At the DFT-r2SCAN level, an O atom (bonded to 1 In and 2 Zn; 2.87 Å from the defect) at interstitial H (charge +1; as a hydroxyl; nearest metals In at 2.4 Å, Zn at 2.4 Å, In at 2.7 Å, Zn at 2.7 Å and In at 2.7 Å) in amorphous indium zinc oxide with an atomic In:Zn ratio of 1:1 (remark: not checked against measurements; a learned potential made the glass; without the cell's charged background, about 0.2 eV higher per unit of positive charge; with the core hole its sign may differ) shows an initial-state contribution to the O 1s binding energy shift from the average over O atoms in the defect-free film of -0.28 eV and an initial-state contribution to the O 1s binding energy shift, referenced to the same atom with no defect present of 0.08 eV.
According to TASK, a regular N atom (as a self-trapping site) near the interface of SiO2 on Si3N4 (3.1 Å from interface 1 in a-Si₃N₄, coordinated by 3 Si) (remark: one site in one model; the glass itself may hold the carrier; the same calculation in HSE06 missed its lab check) has an E(-1/-2) − EV, with EV of amorphous Si₃N₄ of 3.78 eV.